binary-encounter-Bethe (BEB) theory on G0W0 levels//ωB97X-D3(BJ) gives gaseous Mg(NH2) (name: amidomagnesium) (remark: this method missed its lab check) a maximum total ionisation cross section by electron impact of 6.73 Å². binary-encounter-Bethe (BEB) theory on G0W0 levels//ωB97X-D3(BJ) gives gaseous PMe2(OiPr) (name: isopropoxydimethylphosphine) (remark: this method missed its lab check) a maximum total ionisation cross section by electron impact of 20.7 Å². binary-encounter-Bethe (BEB) theory on Hartree-Fock orbitals with an ωB97M-V threshold gives gaseous SiMe2(CF3) (name: dimethyl(trifluoromethyl)silicon) (remark: this method missed its lab check) a maximum total ionisation cross section by electron impact of 12.5 Å². binary-encounter-Bethe (BEB) theory on Hartree-Fock orbitals with an ωB97M-V threshold gives gaseous SiCl(OEt) (name: chloro(ethoxo)silicon) (remark: this method missed its lab check) a maximum total ionisation cross section by electron impact of 12.6 Å². binary-encounter-Bethe (BEB) theory on Hartree-Fock orbitals with an ωB97M-V threshold gives gaseous Ga(O2CH)3 (name: tris(formato)gallium) (remark: this method missed its lab check) a maximum total ionisation cross section by electron impact of 15.3 Å². binary-encounter-Bethe (BEB) theory on Hartree-Fock orbitals with an ωB97M-V threshold predicts that gaseous Mg(OH)2 (name: dihydroxomagnesium) (remark: this method missed its lab check) has a maximum total ionisation cross section by electron impact of 6.45 Å². binary-encounter-Bethe (BEB) theory on Hartree-Fock orbitals with an ωB97M-V threshold gives gaseous SnCp2 (name: bis(cyclopentadienyl)tin) (remark: this method missed its lab check) a maximum total ionisation cross section by electron impact of 26.4 Å². binary-encounter-Bethe (BEB) theory on G0W0 levels//ωB97X-D3(BJ) predicts that gaseous SbCl2(OMe) (name: dichloro(methoxo)antimony) (remark: this method missed its lab check) has a maximum total ionisation cross section by electron impact of 15.8 Å². binary-encounter-Bethe (BEB) theory on G0W0 levels//ωB97X-D3(BJ) predicts that gaseous MgBr(NH2) (name: amidobromomagnesium) (remark: this method missed its lab check) has a maximum total ionisation cross section by electron impact of 10.2 Å². binary-encounter-Bethe (BEB) theory on G0W0 levels//ωB97X-D3(BJ) predicts that gaseous LaCp2(SH) (name: bis(cyclopentadienyl)(sulfanyl)lanthanum) (remark: not checked against measurements) has a maximum total ionisation cross section by electron impact of 34.8 Å² and an electron energy at the ionization cross section maximum of 67 eV. binary-encounter-Bethe (BEB) theory on Hartree-Fock orbitals with an ωB97M-V threshold predicts that gaseous Bi(NMe2) (name: (dimethylamido)bismuth) (remark: this method missed its lab check; its ionization threshold is unsure; a ground state's spin is unsure) has a maximum total ionisation cross section by electron impact of 12.8 Å². binary-encounter-Bethe (BEB) theory on Hartree-Fock orbitals with an ωB97M-V threshold gives gaseous P(OEt) (name: ethoxophosphorus) (remark: this method missed its lab check) a maximum total ionisation cross section by electron impact of 10.0 Å².